First-principles data

Calculations on the (110) tetragonal BaCaZn surface (P4/nmm, tetragonal) (8.1 Å thin film) with HSE06 yield an average DOS within approximately ±0.2 eV of the Fermi level of 0.861 states/eV per atom.
Calculations on the (100) orthorhombic Co3Ga2Ge2 surface (Immm, orthorhombic) (9.7 Å thin film) with PBEsol yield an average DOS within approximately ±0.2 eV of the Fermi level of 0.756 states/eV per atom.
Calculations on the (11-20) surface of CaAu2Al (R-3m) (8.9 Å film) with HSEsol (remark: doubtful) yield an average DOS within approximately ±0.2 eV of the Fermi level of 0.527 states/eV per atom.
With r2SCAN+D3(BJ), we obtain for the (010) monoclinic InAlSb2 surface (Cm, monoclinic) (8.4 Å thin film) (remark: doubtful) an average DOS within approximately ±0.2 eV of the Fermi level of 0.329 states/eV per atom.
With r2SCAN, we obtain for the (110) tetragonal Zr2TiNbN4 surface (P4mm, tetragonal) (8.9 Å thin film) an average DOS within approximately ±0.2 eV of the Fermi level of 0.357 states/eV per atom.
With HISS, we obtain for the (010) orthorhombic Zr6FeCo5 surface (Cmmm, orthorhombic) (6.7 Å thin film) an average DOS within approximately ±0.2 eV of the Fermi level of 0.436 states/eV per atom, a spin polarization near the Fermi level of -1.70 % and a largest single-site spin moment (m_max) of 2.278 μ_B.
Calculations on the (110) cubic AuCuSi surface (F-43m, cubic) (8.1 Å thin film) with HSE06 (remark: doubtful) yield an average DOS within approximately ±0.2 eV of the Fermi level of 0.224 states/eV per atom.
Calculations on a (101) film of VCu2 (about 10 Å thick ({331} on the underlying cubic axes)) with PBEsol yield an average DOS within approximately ±0.2 eV of the Fermi level of 0.956 states/eV per atom.
Calculations on the (001) surface of Mg5Ga2 (C2/c) (9.1 Å film) with PBEsol yield an average DOS within approximately ±0.2 eV of the Fermi level of 0.376 states/eV per atom.
With LDA, we obtain for a 2D sheet of monoclinic NbWSnS6 (Cm, monoclinic) (1L nanosheet) an average DOS within approximately ±0.2 eV of the Fermi level of 0.397 states/eV per atom.
Calculations on the (100) tetragonal BaCo2B2 surface (I4/mmm, tetragonal) (12.6 Å thin film) with r2SCAN+rVV10 yield an average DOS within approximately ±0.2 eV of the Fermi level of 0.517 states/eV per atom.
Calculations on the (010) surface of Ti3Mo2Pt (Cmmm) (13.2 Å film) with r2SCAN yield an average DOS within approximately ±0.2 eV of the Fermi level of 0.999 states/eV per atom.